Simulation summary

| compound | space group | functional | calculated minimum vertical band gap [eV] |
|---|---|---|---|
| Mo₄SSe₇ | Pm | r2SCAN+rVV10 | 1.186 |
| PtHfS₂Se₂ | P2/m | HSE06@PBE | 1.381 |